compound & case & theory & remark & As···Se separation of the attacked centre and the leaving atom [Å] & As···H separation of the attacked centre and the guest molecule's attacking atom [Å] & H(attacking)–H(transferred) distance [Å] & distance d(Se–H) between the leaving and transferred atoms [Å] \\
\hline
non-crystalline As2Se3 & reaction As-Se + H2 → As-H + H-Se of one molecule with one As-Se bond, at one typical 2.45 Å bond of the attacked AsSe3 unit, leaving Se shared by 2 As with a bond angle of 85°, product-state values & r²SCAN+rVV10 & a learned potential made the glass & 3.11 & 1.54 & 2.70 & 1.48 \\